DFT results

[transition-state theory on rev-vdW-DF2//r2SCAN+rVV10] W (110), bare, reaction Mo(cht)(CO)3 → Mo(cht)(CO)2* + CO* (Mo(cht)(CO)3 = tricarbonyl(cycloheptatriene)molybdenum) at a full inhibitor layer of butanethiol (bound by BuSH → C4H9S* + ½ H2; 6.1 per nm²), in-plane cell area 1.48 nm², pressure of the gas 10 Pa (remark: not checked against measurements; from a constrained structure, not a true saddle; its electronic state is in doubt; the inhibitors move aside, over an unknown barrier; with estimated vibrations): log10 of the rate constant from the adsorbed state in s⁻¹ at 250 °C = -68.6
[transition-state theory on HSE06-D3(BJ)//r2SCAN+rVV10] amorphous HfO₂ with 6.7 OH/nm², reaction [C4H10O3Si]H* + HfCl4 → [C4H10O3Si]HfCl3* + HCl at a full inhibitor layer of butyltrihydroxysilane (bound by Si(nBu)(OH)3 + OH* → SiC4H11O3* + H2O; 4.2 per nm²), less one molecule per cell,, in-plane cell area 1.19 nm², pressure of the gas 10 Pa (remark: not checked against measurements; an unconfirmed saddle; one patch of a glass that a learned potential made; the reference layer relaxed to a lower form; with estimated vibrations): log10 of the rate constant from the adsorbed state in s⁻¹ at 250 °C = 0.4